Computed values

According to HSE06 on r2SCAN geometries, a Ga atom (with a share of the trapped electrons; neighbours O at 1.83, 1.84 and 1.91 Å; nearest metal Ga at 2.45 Å; 1.44 Å from the defect) at an O vacancy (charge 0; the missing O was bonded to 1 In and 2 Ga; nearest metals Ga at 1.4 Å, Ga at 1.5 Å, In at 2.3 Å, In at 3.3 Å and In at 3.7 Å) in amorphous InGaZnO4 (cooled at 270 K/ps) (remark: such values missed their lab check; a learned potential made the glass; includes a lasting rearrangement of the glass; the sign means little, as η is near 1) has a ⁷¹Ga NMR quadrupolar coupling parameter C_Q of 18.6 MHz and a quadrupolar asymmetry parameter η_Q of 0.87.